Computed values

harmonic transition-state theory on optB88-vdW//rev-vdW-DF2 predicts that the surface reaction cyclo[CH(O)CH2CH2CHCHCH](ads) → cyclo[CCH(O)CH2CH2CHCH](ads) + H(ads) on Ru(10-11) (remark: the same calculation in rev-vdW-DF2 missed its lab check on barriers) has a 200 °C forward rate constant, log10(k/s⁻¹) of 10.5, a 300 °C forward rate constant, log10(k/s⁻¹) of 11.0, a 400 °C forward rate constant, log10(k/s⁻¹) of 11.3 and a log10 of the site-normalized backward rate constant in s⁻¹ at unit coverages, 300 °C of 8.0.